First-principles data

r²SCAN-D4/SMD//B3LYP-D4 predicts that the Si–O bond-breaking reaction of HF with the gallium silicate cluster SiF₃-OGa(OH)₂(H₂O) in water (associative pathway, 3 additional explicit waters, etchant concentration 1 mol/L) (remark: this method missed its lab check; the change with temperature is unreliable; the metal has fewer neighbors than in many solids, so may react far more easily than its film; the metal may hold too few waters; forms with a further bridge, which can be much lower, were left out) has a decadic logarithm of the Eyring–Polanyi rate per bond in s⁻¹ at 80 °C with etchant at 1 mol dm⁻³ of 7.7.

LAK on r²SCAN geometries gives an O atom (bonded to 4 In; 2.89 Å from the defect) at interstitial H (charge -1; as a hydroxyl; nearest metals In at 2.4 Å, Ga at 2.4 Å, In at 2.6 Å, In at 2.6 Å and In at 3.1 Å) in a-InGaO (In:Ga = 2:1) (remark: such values missed their lab check; a learned potential made the glass; metals trap two of the electrons, and in HSE06 such forms are almost never as stable as charge +1; includes a lasting rearrangement of the glass; the sign means little, as η is near 1) a C_Q(¹⁷O) of 2.73 MHz.

HSE06 on r²SCAN geometries gives a Zn atom (bonded to 4 O; 1.89 Å from the defect) at an O vacancy (charge +2; the missing O was bonded to 2 In and 2 Zn; nearest metals Zn at 1.9 Å, In at 1.9 Å, Zn at 2.0 Å, In at 2.5 Å and Zn at 3.0 Å) in a-InZnO (In:Zn = 1:2) (remark: such values missed their lab check; a learned potential made the glass) a C_Q (e²qQ/h) of ⁶⁷Zn of -19.3 MHz.

B2GP-PLYP-D3(BJ)//ωB97X-D3(BJ) predicts that the gas-phase dissociation LaCl3(py) → LaCl2(py) + Cl (py: pyridine) (remark: not checked against measurements) has a BDE(0 K) of 5.10 eV.

HISS gives Zn_Hf point defect close to the interface of amorphous HfO₂ on amorphous InGaZn₄O₇ (distance to interface 2 = 1.0 Å, in a-HfO₂, O coordination number 7) (remark: one site in one model; involves a charge at which the stack's own anions bond to each other; not converged with the cell's size; the same calculation in HSE06 missed its lab check) a 0/-2 trap level above the valence band edge of amorphous InGaZn₄O₇ of 2.35 eV.

DD-PBE0 on HSE06 geometries predicts that Pd on Zn's site in wurtzite ZnO (P63mc) (charge -1, spin 1/2, about Cs symmetry, nucleus: Pd with 3 O at 2.10 to 2.31 Å, part of the defect and with the most spin) (remark: transition-metal guests' couplings missed their lab check; the orbital term is left out, and may be large) has a ¹⁰⁵Pd isotropic hyperfine coupling constant A_iso of -31.0 MHz and a ¹⁰⁵Pd axial hyperfine constant b (with A∥ = a + 2b) of 37.5 MHz.

G0W0@ωB97X-D3(BJ)//ωB97X-D3(BJ) gives gaseous Si(OMe)2(OiPr) (name: isopropoxodimethoxosilicon) (remark: not checked against measurements) a vertical ionization energy from occupied level 25 (counted from the HOMO, degenerate levels as one) of 31.5 eV.

rev-vdW-DF2 with spin-orbit coupling gives a parallel bilayer of MoSi2N4 in AbBcBbA BcCaCcB stacking (at +2% biaxial strain, sites lettered from the bottom, anions in capitals) (remark: not checked against measurements) a vacuum-aligned VBM at Γ (upper-side vacuum) of -5.234 eV, a contribution of layer 1 from the bottom to the valence band maximum of 95 %, a contribution of layer 2 from the bottom to the valence band maximum of 5 %, a conduction band minimum at K relative to the top vacuum level of -4.087 eV, a CBM weight on layer 1 from the bottom of 0.00 % and a CBM weight on layer 2 from the bottom of 100 %.

r²SCAN gives C on O's site next to interstitial Cu in alpha-Al2O3 (R-3c) (charge -1) (remark: such values missed their lab check) an O 1s XPS binding energy shift from the pristine host (initial-state approximation, one atom 3.6 Å away from the defect center) of -0.59 eV.

r²SCAN predicts that a pair made of the N self-interstitial and a substitutional B impurity at the Ga site in wurtzite GaN (charge +3, Cs symmetry, local vibrational mode: the 4th highest of 13) has a harmonic vibrational frequency of 1032 cm-1, a ν̃_harm (¹⁴N → ¹⁵N at the defect's N) of 1031 cm-1 and a mode wavenumber in the harmonic approximation (defect B as B-10 rather than B-11) of 1054 cm-1.

HSE06 predicts that Co on Si's site near the interface of pseudomorphic Si0.75Ge0.25 on Si(001) (2.1 Å deep in Si₀.₇₅Ge₀.₂₅, measured from interface 1, 4-fold coordinated by Si) (remark: one site in one model) has a thermodynamic charge transition level ε(0/-1) referenced to the Si₀.₇₅Ge₀.₂₅ valence band maximum of 0.31 eV, an EC − Et (0/-1, Si₀.₇₅Ge₀.₂₅) of 0.60 eV, a 0/-1 CTL with respect to the VBM of Si of 0.57 eV, a trap depth below the Si conduction band, 0/-1 transition of 0.55 eV, a thermodynamic charge transition level ε(-1/-2) referenced to the Si₀.₇₅Ge₀.₂₅ valence band maximum of 0.69 eV and an EC − Et (-1/-2, Si₀.₇₅Ge₀.₂₅) of 0.22 eV.

r²SCAN predicts that a Zn atom (bonded to 4 O; to 5 O without the defect; 2.36 Å from the defect) at an O vacancy holding one H (charge +1; as H on metal; the missing O was bonded to 2 Ga and 2 Zn; nearest metals Ga at 2.2 Å, Zn at 2.4 Å, Ga at 2.4 Å, Zn at 2.6 Å and Ga at 3.5 Å) in a-GaZnO (Ga:Zn = 2:1) (remark: such values missed their lab check; a learned potential made the glass) has a C_Q (e²qQ/h) of ⁶⁷Zn of -23.2 MHz and an asymmetry parameter η of the electric field gradient tensor of 0.09.

LAK on r²SCAN geometries gives an O atom (bonded to 1 Ga and 3 Zn; 2.93 Å from the defect) at interstitial H (charge -1; as H on metal; nearest metals Zn at 1.6 Å, Ga at 1.8 Å, Zn at 2.4 Å, Ga at 3.0 Å and Zn at 3.1 Å) in a-GaZnO (Ga:Zn = 1:1) (remark: such values missed their lab check; a learned potential made the glass; usually not the lowest form at this charge) a C_Q(¹⁷O) of -2.58 MHz.

r²SCAN+rVV10 on rev-vdW-DF2 geometries predicts that an ordered monolayer of the thiol C18H38S (R-SH → RS* + ½ H2, R = octadecyl) on bare θ-TaN(0001), ending in Ta (remark: not checked against measurements; the uncoated surface has a lower, rebuilt form; a small difference, which magnifies errors) has an incremental reaction energy per added molecule (3.84 → 4.48 nm⁻², negative if exothermic) of -4.6 eV and an incremental reaction energy per added molecule (4.48 → 5.38 nm⁻², negative if exothermic) of -2.8 eV.

rev-vdW-DF2 gives SiN(C(CH₃)(NCH₃))(CH₃)* → Me-amd* + Si* on Co(0001) (Me-amd: N,N'-dimethylacetamidinate) (remark: this method missed its lab check) an energy barrier for the surface reaction from the adsorbed initial state of 0.22 eV.

PBEsol at r²SCAN's lattice predicts that a pair made of a substitutional N impurity at the P site and a substitutional Mg impurity at the Ga site in 3C-GaP (charge -1, C3v symmetry, local vibrational mode: the highest of 3, 2-fold degenerate) has a harmonic wavenumber for a supercell of 64 lattice sites with single-k-point sampling of 507 cm-1.